First-principles data

Br₂Cl₂MnNi (C2/m) by rVV10 -> lowest ω_opt(Γ) (< 0 if imaginary) 85.39 1/cm
CuAl2-type NiTa₂ (I4/mcm), zinc substitutional on nickel (ZnNi), 1/8 substitution by r2SCAN meta-GGA -> N(E) within ~0.4 eV of E_F 0.837 states/eV per atom
MnP-type TeZr (Pnma), (010) slab, film thickness 7.6 Å by PET-OMat-S (machine-learned potential) -> surface energy 0.8 J m-2
Ru₃Ta (Pm-3m) by DFT (PBE) -> N(E) within ~0.4 eV of E_F 1.068 states/eV per atom